Simulation summary

N DB with three Ga back bonds near the Al2O3/(0001) GaN interface, 1.0 Å into the GaN from interface 2, the N face, (000-1), of GaN against Al2O3, total charge 0, reaction: N-H + H′2 → N-H′ + HH′; DFT-r2SCAN (remark: one path at one site in one model; not checked against measurements); activation energy of the forward reaction 3.11 eV; Ea,rev 3.11 eV; ΔE_rxn 0.00 eV
amorphous SiO2 with 4.1 F per nm², etch step (*O)2SiF2 + HF(g) + NH3(g) → (*O)SiF3 + *OH + NH3(g) (HF breaking the Si-O back bond, with NH3 as the proton's relay; once the site has reacted with 1 HF), at the Si that starts bonded to F at 1.56, F at 1.57, O at 1.60 and O at 1.60 Å, whose 1.60 Å bond breaks, 1.45 nm² cell; r2SCAN+rVV10 (remark: one edge is a state of the slab's back; one patch of a glass that a learned potential made; one site of one small amorphous model; the surface is metastable, as it has a lower form); energy of the highest occupied state of the initial slab, referenced to vacuum -8.84 eV; vacuum-referenced lowest unoccupied eigenvalue of the slab prior to the step -2.33 eV; highest occupied eigenvalue of the reacted slab, referenced to the vacuum level, with no gas-phase products present -8.70 eV; position of the slab's lowest empty electronic level after the step and loss of any gaseous product (vacuum level set to zero) -2.14 eV
NTa (space group P-6m2), Pt hopping between interstitial positions; optB86b-vdW on r2SCAN geometries (remark: not checked against measurements; a lower path may be missing); migration energy in the (001) plane 2.84 eV; upper bound on the 3D migration barrier 4.27 eV; dissolution energy of Pt at the rate-limiting saddle point (reference: bulk platinum) 14.66 eV; direct interstitial hopping barrier (no intermediate substitutional configuration) 1.56 eV
bilayer of GaSe-type GaInS2 (S-In-Ga-S from the bottom) on HfSe2 in AbC AbbA stacking, atomic planes listed from the bottom, A/B/C for anions, layers strained to share one in-plane unit cell; optB86b-vdW (remark: not checked against measurements); valence band edge Ev relative to the vacuum above the top surface -5.296 eV; E_CBM − E_vac (top side) -4.825 eV
rutile SnO2 (space group P42/mnm), Al on Sn's site next to F on O's site, charge +1, spin 1/2, about Cs symmetry, nucleus: Sn with 6 O at 2.02 to 2.24 Å, 2.24 Å from the atom with the most spin; DFT-HSE06; Voronoi spin population of the atom -0.005 electrons; atomic s spin population ρs (PAW sphere) -0.002 electrons; site-projected net spin of p character (PAW sphere) -0.005 electrons; d contribution to the site's PAW-sphere spin magnetisation -0.002 electrons; f-electron spin density integrated over the atomic PAW sphere 0.001 electrons
ferroelectric orthorhombic HfO2, Hf-site Y (YHf), charge 0, spin 1/2, about C1 symmetry, nucleus: O with 2 Hf at 2.02 to 2.13 Å and 1 Y at 2.43 Å, 2.34 Å from the atom with the most spin; PBEsol on HSE06 geometries (remark: a lower, rearranged state exists; the defect's images may have set the spin's place; the electron may be partly the host's own); isotropic part of the ¹⁷O hyperfine tensor -23.7 MHz; uniaxial hyperfine constant b of the oxygen-17 nucleus (A∥ = a + 2b) -49.9 MHz; ¹⁷O quadrupole coupling constant -4.89 MHz; Voronoi spin population of the atom 0.326 electrons
CH3C-covered Al-terminated Ni2Al3(10-11), lateral cell area: 1.21 nm²; RPBE//rev-vdW-DF2 (remark: not checked against measurements; the surface itself rearranges); mean energy of formation per adsorbate from CH4(g) and H2(g) at 9.1 per nm² 2.97 eV
hydroxylated β-Ga2O3(010) with 5.8 terminal and 5.8 bridging OH/nm², reaction O-SnI3* + H2O → O-SnI2(OH)* + HI (co-reactant's ligand exchange; following O-H* + SnI4 → O-SnI3* + HI; the grafted Sn is bonded to one O and two OH of the surface), lateral cell area of 1.37 nm²; RPBE//r2SCAN+rVV10 (remark: r2SCAN+rVV10 missed its lab check on barriers; a higher saddle may lie on the way; the barrier may be largely the molecule's release from another site; the saddle covers only part of the step); activation energy with respect to the adsorbed reactant 1.13 eV; transition-state energy relative to the separated reactants 0.88 eV; overall reaction barrier, maximum energy rise from any state to a subsequent state, including product desorption 1.13 eV
ZrSiO4 (space group I41/amd), F on O's site next to P on Si's site, charge +1, spin 1/2, about Cs symmetry, nucleus: Zr with 7 O at 2.11 to 2.27 Å and 1 F at 2.23 Å, 3.53 Å from the atom with the most spin; DD-PBE0 on HSE06 geometries (remark: this charge is never the stable one; the isotropic part lacks core polarization); ⁹¹Zr anisotropic hyperfine coupling constant b (A∥ = a + 2b) -1.94 MHz
CW (space group P-6m2), C-site Os (OsC), chemical potentials bounded by the elemental phases or spontaneous vacancy formation, competing compounds not considered; DFT-r2SCAN (remark: not checked against measurements); defect formation energy of dissolved Os, W-rich chemical potentials, bulk Os reference 8.16 eV; defect formation energy of dissolved Os, C-rich chemical potentials, bulk Os reference 8.62 eV
F-Si(100) surface (2×1, 1 F on each dimer atom), etch step (*Si)2(*SiF)SiF → the surface without it + SiF2(g) (SiF2 leaving, with its neighbour's F; biaxially strained by -2%), 1.14 nm² slab model; r2SCAN+rVV10 (remark: this method missed its lab check on barriers; for the first to leave a perfect terrace; the products lie above the transition state; the saddle covers only part of the step); reaction barrier height 2.07 eV; effective barrier (largest energy rise from an earlier to a later state along the pathway, including desorption) 4.51 eV
amorphous oxide with a metal composition of In:Ga:Zn = 1:4:1, Zn atom (bonded to 4 O; 2.87 Å from the defect) at an O vacancy (charge +2; the missing O was bonded to 2 Ga and 2 Zn; nearest metals Ga at 2.0 Å, Zn at 2.4 Å, Ga at 2.8 Å, Zn at 2.9 Å and Zn at 3.3 Å); LAK on r2SCAN geometries (remark: such values missed their lab check; a learned potential made the glass); C_Q (e²qQ/h) of ⁶⁷Zn 20.4 MHz